We ran r2SCAN ΔSCF on a P dopant on a N site paired with interstitial Be (P_N–Be_i) in GaN (charge +2, atom: Ga with 3 N at 1.89 to 2.03 Å, 1 P at 2.20 Å and 1 Be at 2.59 Å, 2.2 Å from the defect) (remark: such values missed their lab check, which had only other elements) and found that its Ga 2p XPS chemical shift relative to the defect-free host is 0.86 eV, its Ga 2p BE shift due to initial-state effects, relative to the perfect lattice is 1.13 eV and its final-state contribution to the Ga 2p core-level shift relative to the perfect crystal is -0.27 eV.

When a Ga atom (neighbours O at 1.95, 2.01, 2.01, 2.02 and 2.34 Å; H at 1.54 Å; nearest metal Ga at 2.94 Å; 1.54 Å from the defect) at an O vacancy holding one H (charge -1; as H on metal; the missing O was bonded to 3 Ga; nearest metals Ga at 1.7 Å, Ga at 1.7 Å, Ga at 2.0 Å, Ga at 3.3 Å and Ga at 3.3 Å) in amorphous Ga2O3 is calculated with r2SCAN ΔSCF (remark: not checked against measurements; a learned potential made the glass; metals trap two of the electrons; without the cell's charged background, about 0.2 eV higher per unit of positive charge), the EB(Ga 2p) − ⟨EB(Ga 2p, defect-free film)⟩ is -0.62 eV.